Relaxed structures from a DFT study of these cases:
- a layer of atomic H on the Ni-terminated δ-Ni2Si(100) surface; axes b < a < c, 9.6 H atoms/nm²
- subsurface interstitial H under the Ni-terminated δ-Ni2Si(100) surface; axes b < a < c
- inward diffusion of H at the Ni-terminated δ-Ni2Si(100) surface; axes b < a < c
- outward diffusion of H at the Ni-terminated δ-Ni2Si(100) surface; axes b < a < c
- the transition state for diffusion of H into the Ni-terminated δ-Ni2Si(100) surface; axes b < a < c

They can include metastable forms, forms that only their symmetry keeps from distorting, and reference structures, such as a clean host or a free molecule. Many lattices were held, and may come from another functional. Learned potentials proposed many of the starting structures, and made any amorphous part.

A slab (5 H, 40 Ni and 20 Si atoms), relaxed in rev-vdW-DF2 with the first 24 atoms held:
65
Lattice="7.9554 0 0 -3.4654 6.5672 0 0 0 25.6" pbc="T T F"
Ni 0.833 1.489 5.5
Ni -0.9 4.773 5.5
Ni 3.056 2.662 6.145
Ni 1.323 5.945 6.145
Si 6.811 0.446 6.372
Si 5.078 3.729 6.372
Si 2.833 0.446 6.732
Si 1.101 3.729 6.732
Ni -0.922 2.662 6.958
Ni -2.655 5.945 6.958
Ni 4.811 1.489 7.603
Ni 3.078 4.773 7.603
Ni 1.412 1.794 8.006
Ni -0.321 5.078 8.006
Ni 7.145 0.622 8.652
Ni 5.412 3.905 8.652
Si 3.39 2.838 8.878
Si 1.657 6.122 8.878
Si -0.588 2.838 9.238
Si -2.321 6.122 9.238
Ni 3.167 0.622 9.464
Ni 1.434 3.905 9.464
Ni 5.39 1.794 10.109
Ni 3.657 5.078 10.109
Ni 0.839 1.488 10.534
Ni -0.897 4.778 10.534
Ni 3.06 2.661 11.146
Ni 1.325 5.95 11.147
Si 6.821 0.449 11.368
Si 5.087 3.736 11.368
Si 1.099 3.729 11.746
Si 2.835 0.447 11.756
Ni -0.909 2.668 11.985
Ni -2.641 5.953 12.003
Ni 4.818 1.493 12.594
Ni 3.072 4.77 12.579
Ni 1.407 1.796 13.047
Ni -0.323 5.074 13.047
Ni 7.155 0.627 13.626
Ni 5.423 3.911 13.625
Si 3.395 2.85 13.865
Si 1.669 6.119 13.864
Si -0.598 2.833 14.287
Si -2.332 6.116 14.314
Ni 3.163 0.62 14.469
Ni 1.4 3.887 14.512
Ni 5.412 1.807 15.05
Ni 3.637 5.068 14.998
Ni 0.804 1.475 15.594
Ni -0.928 4.757 15.593
Ni 2.995 2.628 16.064
Ni 1.26 5.915 16.063
Si 6.724 0.405 16.565
Si 4.994 3.682 16.565
Si 2.783 0.419 16.832
Si 1.092 3.726 16.889
Ni -2.726 5.908 16.926
Ni -0.976 2.636 17.054
Ni 4.784 1.476 17.403
Ni 3.078 4.773 17.396
H 0.059 3.184 18.123
H 3.59 0.848 18.303
H 6.01 2.12 18.296
H 4.319 5.43 18.261
H 1.989 4.191 18.375

A slab (5 H, 40 Ni and 20 Si atoms), relaxed in rev-vdW-DF2 with the first 24 atoms held:
65
Lattice="7.9554 0 0 -3.4654 6.5672 0 0 0 25.6" pbc="T T F"
Ni 0.833 1.489 5.5
Ni -0.9 4.773 5.5
Ni 3.056 2.662 6.145
Ni 1.323 5.945 6.145
Si 6.811 0.446 6.372
Si 5.078 3.729 6.372
Si 2.833 0.446 6.732
Si 1.101 3.729 6.732
Ni -0.922 2.662 6.958
Ni -2.655 5.945 6.958
Ni 4.811 1.489 7.603
Ni 3.078 4.773 7.603
Ni 1.412 1.794 8.006
Ni -0.321 5.078 8.006
Ni 7.145 0.622 8.652
Ni 5.412 3.905 8.652
Si 3.39 2.838 8.878
Si 1.657 6.122 8.878
Si -0.588 2.838 9.238
Si -2.321 6.122 9.238
Ni 3.167 0.622 9.464
Ni 1.434 3.905 9.464
Ni 5.39 1.794 10.109
Ni 3.657 5.078 10.109
Ni 0.826 1.486 10.537
Ni -0.905 4.77 10.538
Ni 3.051 2.66 11.149
Ni 1.317 5.943 11.15
Si 6.818 0.45 11.374
Si 5.085 3.733 11.372
Si 2.823 0.44 11.747
Si 1.089 3.725 11.747
Ni -0.915 2.668 12.012
Ni -2.646 5.949 12.012
Ni 4.814 1.488 12.571
Ni 3.078 4.778 12.571
Ni 1.395 1.787 13.046
Ni -0.34 5.069 13.058
Ni 7.161 0.632 13.646
Ni 5.418 3.91 13.637
Si 3.392 2.841 13.813
Si 1.664 6.126 13.816
Si -0.609 2.833 14.322
Si -2.338 6.112 14.322
Ni 3.143 0.615 14.459
Ni 1.414 3.892 14.459
Ni 5.373 1.783 15.002
Ni 3.637 5.073 15.003
Ni 0.877 1.516 15.614
Ni -0.971 4.738 15.664
Ni 3.05 2.66 16.009
Ni 1.222 5.894 16.007
Si 6.599 0.336 16.527
Si 5.019 3.701 16.602
Si 2.821 0.424 16.816
Si 1.075 3.733 16.815
Ni -0.945 2.552 16.952
Ni -2.76 5.994 16.952
H 0.246 1.17 17.178
Ni 4.789 1.493 17.39
Ni 3.068 4.755 17.39
H 3.571 0.893 18.297
H 6.029 2.111 18.277
H 1.885 4.087 18.297
H 4.277 5.431 18.277

A slab (5 H, 40 Ni and 20 Si atoms), relaxed in rev-vdW-DF2 with the first 24 atoms held:
65
Lattice="7.9554 0 0 -3.4654 6.5672 0 0 0 25.6" pbc="T T F"
Ni 0.833 1.489 5.5
Ni -0.9 4.773 5.5
Ni 3.056 2.662 6.145
Ni 1.323 5.945 6.145
Si 6.811 0.446 6.372
Si 5.078 3.729 6.372
Si 2.833 0.446 6.732
Si 1.101 3.729 6.732
Ni -0.922 2.662 6.958
Ni -2.655 5.945 6.958
Ni 4.811 1.489 7.603
Ni 3.078 4.773 7.603
Ni 1.412 1.794 8.006
Ni -0.321 5.078 8.006
Ni 7.145 0.622 8.652
Ni 5.412 3.905 8.652
Si 3.39 2.838 8.878
Si 1.657 6.122 8.878
Si -0.588 2.838 9.238
Si -2.321 6.122 9.238
Ni 3.167 0.622 9.464
Ni 1.434 3.905 9.464
Ni 5.39 1.794 10.109
Ni 3.657 5.078 10.109
Ni 0.858 1.494 10.528
Ni -0.888 4.788 10.53
Ni 3.076 2.672 11.144
Ni 1.344 5.956 11.146
Si 6.831 0.446 11.343
Si 5.083 3.742 11.377
Si 2.852 0.454 11.739
Si 1.116 3.738 11.749
Ni -0.914 2.671 11.93
Ni -2.63 5.954 11.996
Ni 4.809 1.49 12.639
Ni 3.075 4.766 12.623
Ni 1.468 1.812 13.038
Ni -0.275 5.114 13.04
Ni 7.167 0.627 13.575
Ni 5.428 3.921 13.639
Si 3.434 2.855 13.989
Si 1.699 6.15 14.001
Si -0.563 2.849 14.179
Si -2.309 6.14 14.302
Ni 1.45 3.916 14.533
Ni 3.183 0.626 14.567
Ni 5.517 1.797 15.109
Ni 3.671 5.137 15.067
Ni 0.738 1.527 15.517
Ni -0.862 4.72 15.518
Ni 2.932 2.581 16.233
Ni 1.256 5.943 16.296
Si 5.061 3.73 16.483
Si 6.75 0.422 16.725
Si 2.767 0.39 16.849
Si 0.987 3.675 16.792
Ni -2.692 5.936 16.818
Ni -0.985 2.651 17.139
Ni 3.048 4.673 17.426
Ni 4.743 1.612 17.512
H 3.41 2.949 17.814
H 1.532 5.194 17.812
H -1.749 6.421 18.061
H 0.122 3.198 18.165
H 5.983 2.288 18.366

A slab (5 H, 40 Ni and 20 Si atoms), relaxed in rev-vdW-DF2 with the first 24 atoms held:
65
Lattice="7.9554 0 0 -3.4654 6.5672 0 0 0 25.6" pbc="T T F"
Ni 0.833 1.489 5.5
Ni -0.9 4.773 5.5
Ni 3.056 2.662 6.145
Ni 1.323 5.945 6.145
Si 6.811 0.446 6.372
Si 5.078 3.729 6.372
Si 2.833 0.446 6.732
Si 1.101 3.729 6.732
Ni -0.922 2.662 6.958
Ni -2.655 5.945 6.958
Ni 4.811 1.489 7.603
Ni 3.078 4.773 7.603
Ni 1.412 1.794 8.006
Ni -0.321 5.078 8.006
Ni 7.145 0.622 8.652
Ni 5.412 3.905 8.652
Si 3.39 2.838 8.878
Si 1.657 6.122 8.878
Si -0.588 2.838 9.238
Si -2.321 6.122 9.238
Ni 3.167 0.622 9.464
Ni 1.434 3.905 9.464
Ni 5.39 1.794 10.109
Ni 3.657 5.078 10.109
Ni 0.831 1.488 10.539
Ni -0.899 4.773 10.539
Ni 3.056 2.662 11.148
Ni 1.324 5.946 11.145
Si 6.82 0.45 11.377
Si 5.089 3.735 11.361
Si 2.827 0.442 11.745
Si 1.094 3.727 11.746
Ni -0.911 2.665 12.006
Ni -2.646 5.953 12.006
Ni 4.813 1.483 12.576
Ni 3.075 4.778 12.576
Ni 1.404 1.79 13.054
Ni -0.328 5.074 13.056
Ni 5.419 3.909 13.619
Ni 7.164 0.632 13.659
Si 3.391 2.839 13.828
Si 1.667 6.127 13.848
Si -0.605 2.844 14.313
Si -2.325 6.104 14.313
Ni 3.152 0.609 14.483
Ni 1.415 3.9 14.483
Ni 5.364 1.804 15.002
Ni 3.65 5.051 15.002
Ni 0.855 1.501 15.623
Ni -0.943 4.749 15.647
Ni 3.059 2.664 16.033
Ni 1.245 5.904 16.064
Si 6.778 0.428 16.378
Si 4.997 3.686 16.63
Si 2.75 0.447 16.811
Si 1.054 3.659 16.811
Ni -0.999 2.601 16.964
Ni -2.748 5.916 16.964
Ni 4.805 1.397 17.405
Ni 3 4.819 17.405
H 1.887 6.243 17.637
H 3.475 1.038 18.272
H 6.006 2.126 18.276
H 1.952 3.925 18.272
H 4.278 5.401 18.276

A slab (5 H, 40 Ni and 20 Si atoms), relaxed in rev-vdW-DF2 with the first 24 atoms held:
65
Lattice="7.9554 0 0 -3.4654 6.5672 0 0 0 25.6" pbc="T T F"
Ni 0.833 1.489 5.5
Ni -0.9 4.773 5.5
Ni 3.056 2.662 6.145
Ni 1.323 5.945 6.145
Si 6.811 0.446 6.372
Si 5.078 3.729 6.372
Si 2.833 0.446 6.732
Si 1.101 3.729 6.732
Ni -0.922 2.662 6.958
Ni -2.655 5.945 6.958
Ni 4.811 1.489 7.603
Ni 3.078 4.773 7.603
Ni 1.412 1.794 8.006
Ni -0.321 5.078 8.006
Ni 7.145 0.622 8.652
Ni 5.412 3.905 8.652
Si 3.39 2.838 8.878
Si 1.657 6.122 8.878
Si -0.588 2.838 9.238
Si -2.321 6.122 9.238
Ni 3.167 0.622 9.464
Ni 1.434 3.905 9.464
Ni 5.39 1.794 10.109
Ni 3.657 5.078 10.109
Ni 0.827 1.483 10.533
Ni -0.909 4.771 10.533
Ni 3.054 2.658 11.149
Ni 1.318 5.947 11.146
Si 6.817 0.448 11.378
Si 5.083 3.733 11.382
Si 1.092 3.726 11.74
Si 2.825 0.441 11.752
Ni -0.919 2.665 12.004
Ni -2.647 5.949 12.019
Ni 4.815 1.489 12.589
Ni 3.074 4.773 12.575
Ni 1.378 1.795 13.035
Ni -0.338 5.052 13.035
Ni 7.142 0.629 13.649
Ni 5.415 3.899 13.657
Si 3.38 2.843 13.831
Si 1.657 6.114 13.842
Si -0.612 2.825 14.312
Si -2.35 6.107 14.331
Ni 3.145 0.61 14.393
Ni 1.41 3.894 14.476
Ni 3.625 5.066 15.008
Ni 5.345 1.768 15.068
Ni 0.856 1.487 15.59
Ni -0.89 4.79 15.592
Ni 3.036 2.64 16.049
Ni 1.291 5.944 16.061
Si 5.01 3.705 16.544
Si 6.75 0.403 16.55
Si 2.8 0.43 16.7
Ni -0.951 2.645 16.817
Si 1.098 3.727 16.832
Ni -2.704 5.921 16.944
Ni 3.089 4.778 17.409
Ni 4.829 1.504 17.528
H 6.231 2.16 18.144
H 1.906 4.147 18.315
H 4.341 5.442 18.273
H 4.021 1.077 18.907
H 4.668 1.538 19.169

A slab (5 H, 40 Ni and 20 Si atoms), relaxed in rev-vdW-DF2 with the first 24 atoms held:
65
Lattice="7.9554 0 0 -3.4654 6.5672 0 0 0 25.6" pbc="T T F"
Ni 0.833 1.489 5.5
Ni -0.9 4.773 5.5
Ni 3.056 2.662 6.145
Ni 1.323 5.945 6.145
Si 6.811 0.446 6.372
Si 5.078 3.729 6.372
Si 2.833 0.446 6.732
Si 1.101 3.729 6.732
Ni -0.922 2.662 6.958
Ni -2.655 5.945 6.958
Ni 4.811 1.489 7.603
Ni 3.078 4.773 7.603
Ni 1.412 1.794 8.006
Ni -0.321 5.078 8.006
Ni 7.145 0.622 8.652
Ni 5.412 3.905 8.652
Si 3.39 2.838 8.878
Si 1.657 6.122 8.878
Si -0.588 2.838 9.238
Si -2.321 6.122 9.238
Ni 3.167 0.622 9.464
Ni 1.434 3.905 9.464
Ni 5.39 1.794 10.109
Ni 3.657 5.078 10.109
Ni 0.828 1.486 10.539
Ni -0.905 4.771 10.539
Ni 3.051 2.658 11.15
Ni 1.318 5.944 11.145
Si 6.819 0.449 11.374
Si 5.086 3.734 11.374
Si 2.823 0.44 11.748
Si 1.088 3.725 11.746
Ni -0.913 2.667 12.011
Ni -2.648 5.949 12.014
Ni 4.82 1.487 12.566
Ni 3.068 4.772 12.571
Ni 1.389 1.781 13.056
Ni -0.342 5.071 13.058
Ni 7.155 0.625 13.646
Ni 5.417 3.914 13.646
Si 3.393 2.825 13.792
Si 1.651 6.131 13.817
Si -0.619 2.823 14.321
Si -2.32 6.123 14.329
Ni 3.149 0.615 14.471
Ni 1.396 3.887 14.461
Ni 5.36 1.781 15.01
Ni 3.65 5.084 14.982
Ni 0.801 1.494 15.656
Ni -0.922 4.741 15.655
H 2.461 4.332 15.882
Ni 3.017 2.642 16.014
Ni 1.265 5.918 16.034
Si 6.714 0.408 16.581
Si 5.006 3.675 16.596
Si 2.774 0.421 16.823
Si 0.956 3.666 16.911
Ni -2.74 5.906 16.947
Ni -1.032 2.596 17.009
Ni 4.762 1.468 17.398
Ni 3.063 4.765 17.419
H 3.568 0.847 18.299
H 5.987 2.101 18.312
H 1.837 4.096 18.291
H 4.298 5.434 18.28

A slab (5 H, 40 Ni and 20 Si atoms), relaxed in rev-vdW-DF2 with the first 24 atoms held:
65
Lattice="7.9554 0 0 -3.4654 6.5672 0 0 0 25.6" pbc="T T F"
Ni 0.833 1.489 5.5
Ni -0.9 4.773 5.5
Ni 3.056 2.662 6.145
Ni 1.323 5.945 6.145
Si 6.811 0.446 6.372
Si 5.078 3.729 6.372
Si 2.833 0.446 6.732
Si 1.101 3.729 6.732
Ni -0.922 2.662 6.958
Ni -2.655 5.945 6.958
Ni 4.811 1.489 7.603
Ni 3.078 4.773 7.603
Ni 1.412 1.794 8.006
Ni -0.321 5.078 8.006
Ni 7.145 0.622 8.652
Ni 5.412 3.905 8.652
Si 3.39 2.838 8.878
Si 1.657 6.122 8.878
Si -0.588 2.838 9.238
Si -2.321 6.122 9.238
Ni 3.167 0.622 9.464
Ni 1.434 3.905 9.464
Ni 5.39 1.794 10.109
Ni 3.657 5.078 10.109
Ni 0.818 1.481 10.54
Ni -0.906 4.77 10.544
Ni 1.319 5.944 11.139
Ni 3.041 2.655 11.154
Si 6.821 0.451 11.387
Si 5.081 3.732 11.361
Si 2.821 0.431 11.745
Si 1.081 3.728 11.745
Ni -0.92 2.671 12.027
Ni -2.646 5.942 12.029
Ni 4.818 1.471 12.571
Ni 3.067 4.79 12.571
Ni 1.357 1.766 13.041
Ni -0.329 5.074 13.073
Ni 5.411 3.906 13.632
Ni 7.17 0.637 13.664
Si 3.314 2.8 13.696
Si 1.675 6.132 13.852
Si -0.592 2.848 14.351
Si -2.317 6.114 14.355
Ni 3.162 0.625 14.473
Ni 1.434 3.901 14.474
Ni 5.402 1.788 15.016
Ni 3.656 5.095 15.016
H 4.544 3.417 15.073
Ni 0.916 1.535 15.645
Ni -0.885 4.781 15.673
Ni 3.155 2.716 15.989
Ni 1.311 5.94 16.049
Si 6.764 0.423 16.527
Si 2.85 0.484 16.829
Si 1.14 3.723 16.83
Ni -0.915 2.623 16.966
Si 5.082 3.732 16.962
Ni -2.684 5.975 16.963
Ni 4.856 1.485 17.424
Ni 3.1 4.813 17.424
H 3.634 0.883 18.316
H 6.146 2.031 18.293
H 1.912 4.145 18.316
H 4.277 5.573 18.292

A slab (5 H, 40 Ni and 20 Si atoms), relaxed in rev-vdW-DF2 with the first 24 atoms held:
65
Lattice="7.9554 0 0 -3.4654 6.5672 0 0 0 25.6" pbc="T T F"
Ni 0.833 1.489 5.5
Ni -0.9 4.773 5.5
Ni 3.056 2.662 6.145
Ni 1.323 5.945 6.145
Si 6.811 0.446 6.372
Si 5.078 3.729 6.372
Si 2.833 0.446 6.732
Si 1.101 3.729 6.732
Ni -0.922 2.662 6.958
Ni -2.655 5.945 6.958
Ni 4.811 1.489 7.603
Ni 3.078 4.773 7.603
Ni 1.412 1.794 8.006
Ni -0.321 5.078 8.006
Ni 7.145 0.622 8.652
Ni 5.412 3.905 8.652
Si 3.39 2.838 8.878
Si 1.657 6.122 8.878
Si -0.588 2.838 9.238
Si -2.321 6.122 9.238
Ni 3.167 0.622 9.464
Ni 1.434 3.905 9.464
Ni 5.39 1.794 10.109
Ni 3.657 5.078 10.109
Ni 0.857 1.487 10.532
Ni -0.885 4.796 10.532
Ni 3.072 2.67 11.149
Ni 1.338 5.955 11.157
Si 5.095 3.752 11.34
Si 6.835 0.443 11.364
Si 1.117 3.734 11.75
Si 2.847 0.454 11.751
Ni -0.904 2.666 11.912
Ni -2.626 5.966 12.016
Ni 4.824 1.509 12.596
Ni 3.093 4.775 12.593
Ni 1.44 1.802 13.068
Ni -0.305 5.083 13.059
Ni 7.172 0.63 13.636
Ni 5.45 3.924 13.58
Si 1.685 6.138 13.842
Si 3.435 2.868 13.904
Si -0.527 2.847 14.15
Si -2.334 6.116 14.354
Ni 3.16 0.631 14.486
Ni 1.433 3.906 14.511
Ni 5.413 1.829 15.031
Ni 3.659 5.05 15.037
Ni -0.904 4.755 15.643
Ni 0.755 1.514 15.666
H -1.704 3.25 15.689
Ni 1.269 5.954 16.021
Ni 2.995 2.646 16.097
Si 6.724 0.441 16.571
Si 2.758 0.418 16.829
Si 1.021 3.728 16.851
Ni -2.745 5.886 16.949
Si 4.828 3.66 16.977
Ni -1.059 2.67 17.123
Ni 2.964 4.85 17.434
Ni 4.771 1.417 17.454
H 3.573 0.746 18.317
H 1.773 4.221 18.334
H 4.183 5.582 18.281
H 6.023 1.967 18.382

A slab (5 H, 40 Ni and 20 Si atoms), relaxed in rev-vdW-DF2 with the first 24 atoms held:
65
Lattice="7.9554 0 0 -3.4654 6.5672 0 0 0 25.6" pbc="T T F"
Ni 0.833 1.489 5.5
Ni -0.9 4.773 5.5
Ni 3.056 2.662 6.145
Ni 1.323 5.945 6.145
Si 6.811 0.446 6.372
Si 5.078 3.729 6.372
Si 2.833 0.446 6.732
Si 1.101 3.729 6.732
Ni -0.922 2.662 6.958
Ni -2.655 5.945 6.958
Ni 4.811 1.489 7.603
Ni 3.078 4.773 7.603
Ni 1.412 1.794 8.006
Ni -0.321 5.078 8.006
Ni 7.145 0.622 8.652
Ni 5.412 3.905 8.652
Si 3.39 2.838 8.878
Si 1.657 6.122 8.878
Si -0.588 2.838 9.238
Si -2.321 6.122 9.238
Ni 3.167 0.622 9.464
Ni 1.434 3.905 9.464
Ni 5.39 1.794 10.109
Ni 3.657 5.078 10.109
Ni 0.838 1.491 10.534
Ni -0.892 4.779 10.536
Ni 3.061 2.664 11.15
Ni 1.33 5.948 11.152
Si 6.827 0.451 11.366
Si 5.092 3.74 11.356
Si 2.832 0.445 11.742
Si 1.101 3.731 11.755
Ni -0.911 2.669 11.984
Ni -2.637 5.953 12.006
Ni 4.812 1.489 12.587
Ni 3.09 4.775 12.581
Ni 1.412 1.788 13.046
Ni -0.33 5.086 13.06
Ni 7.16 0.627 13.628
Ni 5.423 3.911 13.621
Si 3.407 2.845 13.837
Si 1.673 6.126 13.833
Si -0.61 2.847 14.278
Si -2.335 6.097 14.325
Ni 3.158 0.597 14.517
Ni 1.42 3.897 14.469
Ni 5.387 1.791 15.025
Ni 3.654 5.068 15.023
Ni 0.715 1.497 15.596
Ni -0.903 4.741 15.641
H 2.319 1.301 15.839
Ni 1.343 5.904 16.039
Ni 3.053 2.686 16.05
Si 6.761 0.4 16.612
Si 5.029 3.683 16.621
Si 1.078 3.715 16.84
Ni -0.975 2.626 17.014
Ni -2.678 5.903 17.002
Si 2.95 0.148 17.091
Ni 4.82 1.458 17.423
Ni 3.099 4.763 17.423
H 6.021 2.155 18.309
H 1.919 4.086 18.311
H 4.321 5.441 18.31
H 3.665 0.958 18.436

A slab (5 H, 40 Ni and 20 Si atoms), relaxed in rev-vdW-DF2 with the first 24 atoms held:
65
Lattice="7.9554 0 0 -3.4654 6.5672 0 0 0 25.6" pbc="T T F"
Ni 0.833 1.489 5.5
Ni -0.9 4.773 5.5
Ni 3.056 2.662 6.145
Ni 1.323 5.945 6.145
Si 6.811 0.446 6.372
Si 5.078 3.729 6.372
Si 2.833 0.446 6.732
Si 1.101 3.729 6.732
Ni -0.922 2.662 6.958
Ni -2.655 5.945 6.958
Ni 4.811 1.489 7.603
Ni 3.078 4.773 7.603
Ni 1.412 1.794 8.006
Ni -0.321 5.078 8.006
Ni 7.145 0.622 8.652
Ni 5.412 3.905 8.652
Si 3.39 2.838 8.878
Si 1.657 6.122 8.878
Si -0.588 2.838 9.238
Si -2.321 6.122 9.238
Ni 3.167 0.622 9.464
Ni 1.434 3.905 9.464
Ni 5.39 1.794 10.109
Ni 3.657 5.078 10.109
Ni 0.83 1.491 10.546
Ni -0.905 4.769 10.546
Ni 3.053 2.662 11.148
Ni 1.318 5.945 11.15
Si 6.827 0.443 11.347
Si 5.083 3.743 11.365
Si 2.799 0.43 11.735
Si 1.099 3.73 11.745
Ni -0.909 2.67 12.025
Ni -2.652 5.951 12.026
Ni 4.762 1.471 12.559
Ni 3.086 4.78 12.58
Ni 1.405 1.807 13.07
Ni -0.32 5.066 13.069
H 6.031 2.015 13.465
Ni 7.17 0.645 13.646
Ni 5.449 3.925 13.659
Si 3.395 2.857 13.847
Si 1.663 6.112 13.841
Si -2.312 6.132 14.331
Si -0.499 2.896 14.433
Ni 3.165 0.624 14.489
Ni 1.477 3.928 14.502
Ni 5.383 1.801 15.02
Ni 3.675 5.097 15.019
Ni 0.873 1.484 15.659
Ni -0.883 4.823 15.664
Ni 1.326 5.955 16.049
Ni 3.057 2.666 16.053
Si 6.768 0.42 16.604
Si 5.025 3.72 16.6
Si 2.842 0.456 16.857
Ni -0.954 2.653 16.931
Si 1.106 3.74 16.856
Ni -2.686 5.936 16.996
Ni 4.842 1.512 17.407
Ni 3.099 4.792 17.415
H 3.653 0.879 18.32
H 6.078 2.173 18.272
H 1.907 4.165 18.326
H 4.332 5.431 18.306

A slab (5 H, 40 Ni and 20 Si atoms), relaxed in rev-vdW-DF2 with the first 24 atoms held:
65
Lattice="7.9554 0 0 -3.4654 6.5672 0 0 0 25.6" pbc="T T F"
Ni 0.833 1.489 5.5
Ni -0.9 4.773 5.5
Ni 3.056 2.662 6.145
Ni 1.323 5.945 6.145
Si 6.811 0.446 6.372
Si 5.078 3.729 6.372
Si 2.833 0.446 6.732
Si 1.101 3.729 6.732
Ni -0.922 2.662 6.958
Ni -2.655 5.945 6.958
Ni 4.811 1.489 7.603
Ni 3.078 4.773 7.603
Ni 1.412 1.794 8.006
Ni -0.321 5.078 8.006
Ni 7.145 0.622 8.652
Ni 5.412 3.905 8.652
Si 3.39 2.838 8.878
Si 1.657 6.122 8.878
Si -0.588 2.838 9.238
Si -2.321 6.122 9.238
Ni 3.167 0.622 9.464
Ni 1.434 3.905 9.464
Ni 5.39 1.794 10.109
Ni 3.657 5.078 10.109
Ni 0.814 1.48 10.545
Ni -0.893 4.778 10.528
Ni 3.015 2.636 11.134
Ni 1.331 5.948 11.155
Si 4.986 3.682 11.344
Si 6.822 0.451 11.391
Si 2.848 0.462 11.76
Si 1.134 3.732 11.764
Ni -0.895 2.684 12.027
Ni -2.627 5.949 12.018
H -1.404 4.406 12.167
Ni 4.826 1.507 12.579
Ni 3.105 4.774 12.582
Ni 1.422 1.797 13.07
Ni -0.264 5.113 13.101
Ni 7.202 0.651 13.651
Ni 5.462 3.928 13.652
Si 3.427 2.855 13.856
Si 1.728 6.158 13.865
Si -0.566 2.831 14.388
Si -2.31 6.137 14.371
Ni 3.182 0.63 14.484
Ni 1.451 3.911 14.48
Ni 5.399 1.801 15.013
Ni 3.672 5.079 15.014
Ni 0.863 1.498 15.669
Ni -0.885 4.78 15.655
Ni 3.05 2.657 16.048
Ni 1.31 5.936 16.048
Si 6.754 0.412 16.594
Si 5.025 3.698 16.598
Si 2.831 0.442 16.849
Si 1.099 3.724 16.847
Ni -0.958 2.637 16.972
Ni -2.694 5.925 16.976
Ni 4.831 1.491 17.403
Ni 3.093 4.783 17.404
H 3.637 0.871 18.316
H 6.045 2.157 18.293
H 1.905 4.148 18.316
H 4.327 5.41 18.295

A slab (5 H, 40 Ni and 20 Si atoms), relaxed in rev-vdW-DF2 with the first 24 atoms held:
65
Lattice="7.9554 0 0 -3.4654 6.5672 0 0 0 25.6" pbc="T T F"
Ni 0.833 1.489 5.5
Ni -0.9 4.773 5.5
Ni 3.056 2.662 6.145
Ni 1.323 5.945 6.145
Si 6.811 0.446 6.372
Si 5.078 3.729 6.372
Si 2.833 0.446 6.732
Si 1.101 3.729 6.732
Ni -0.922 2.662 6.958
Ni -2.655 5.945 6.958
Ni 4.811 1.489 7.603
Ni 3.078 4.773 7.603
Ni 1.412 1.794 8.006
Ni -0.321 5.078 8.006
Ni 7.145 0.622 8.652
Ni 5.412 3.905 8.652
Si 3.39 2.838 8.878
Si 1.657 6.122 8.878
Si -0.588 2.838 9.238
Si -2.321 6.122 9.238
Ni 3.167 0.622 9.464
Ni 1.434 3.905 9.464
Ni 5.39 1.794 10.109
Ni 3.657 5.078 10.109
Ni 0.828 1.496 10.539
Ni -0.9 4.767 10.534
Ni 3.06 2.655 11.143
Ni 1.328 5.94 11.141
Si 6.796 0.462 11.378
Si 5.069 3.716 11.369
Si 1.112 3.7 11.729
Si 2.85 0.456 11.758
Ni -0.911 2.671 12.025
Ni -2.665 5.984 11.956
Ni 4.82 1.49 12.598
Ni 3.078 4.765 12.592
H -1.79 5.114 12.958
Ni 1.414 1.779 13.076
Ni -0.192 5.055 13.062
Ni 7.187 0.635 13.645
Ni 5.43 3.907 13.697
Si 3.392 2.834 13.86
Si 1.714 6.145 13.904
Si -0.58 2.832 14.35
Ni 3.156 0.601 14.493
Ni 1.436 3.89 14.531
Si -2.375 6.173 14.508
Ni 5.394 1.785 15.036
Ni 3.632 5.071 15.034
Ni 0.837 1.553 15.714
Ni -0.892 4.775 15.669
Ni 3.051 2.658 16.064
Ni 1.293 5.941 16.087
Si 6.735 0.424 16.639
Si 5.016 3.703 16.617
Si 2.817 0.454 16.868
Si 1.091 3.733 16.882
Ni -0.978 2.65 17.015
Ni -2.706 5.937 16.986
Ni 4.812 1.504 17.435
Ni 3.089 4.785 17.431
H 3.621 0.877 18.344
H 6.03 2.164 18.328
H 1.907 4.141 18.346
H 4.315 5.426 18.316

A slab (5 H, 40 Ni and 20 Si atoms), relaxed in rev-vdW-DF2 with the first 24 atoms held:
65
Lattice="7.9554 0 0 -3.4654 6.5672 0 0 0 25.6" pbc="T T F"
Ni 0.833 1.489 5.5
Ni -0.9 4.773 5.5
Ni 3.056 2.662 6.145
Ni 1.323 5.945 6.145
Si 6.811 0.446 6.372
Si 5.078 3.729 6.372
Si 2.833 0.446 6.732
Si 1.101 3.729 6.732
Ni -0.922 2.662 6.958
Ni -2.655 5.945 6.958
Ni 4.811 1.489 7.603
Ni 3.078 4.773 7.603
Ni 1.412 1.794 8.006
Ni -0.321 5.078 8.006
Ni 7.145 0.622 8.652
Ni 5.412 3.905 8.652
Si 3.39 2.838 8.878
Si 1.657 6.122 8.878
Si -0.588 2.838 9.238
Si -2.321 6.122 9.238
Ni 3.167 0.622 9.464
Ni 1.434 3.905 9.464
Ni 5.39 1.794 10.109
Ni 3.657 5.078 10.109
Ni 0.793 1.473 10.559
Ni -0.934 4.748 10.562
Ni 3.042 2.643 11.149
Ni 1.306 5.952 11.148
Si 6.796 0.449 11.427
Si 5.068 3.715 11.418
Si 1.077 3.728 11.644
Si 2.793 0.418 11.741
Ni -2.683 5.933 12.05
Ni -0.928 2.662 12.105
Ni 4.772 1.472 12.605
Ni 3.027 4.744 12.604
Ni 1.397 1.748 13.071
Ni -0.36 5.079 13.069
H 0.513 3.17 13.328
Ni 7.104 0.62 13.709
Ni 5.388 3.886 13.694
Si 3.353 2.821 13.894
Si 1.614 6.097 13.881
Si -2.403 6.083 14.368
Ni 3.073 0.571 14.525
Si -0.778 2.759 14.594
Ni 1.335 3.854 14.561
Ni 5.231 1.716 15.061
Ni 3.572 5.031 15.051
Ni 0.771 1.43 15.713
Ni -0.983 4.768 15.711
Ni 2.949 2.609 16.093
Ni 1.223 5.889 16.083
Si 6.662 0.361 16.64
Si 4.918 3.655 16.651
Si 2.742 0.397 16.893
Si 0.998 3.679 16.912
Ni -1.061 2.594 17.017
Ni -2.791 5.874 17.034
Ni 4.735 1.448 17.456
Ni 2.995 4.734 17.453
H 5.957 2.091 18.347
H 4.218 5.388 18.344
H 3.544 0.817 18.365
H 1.811 4.106 18.374
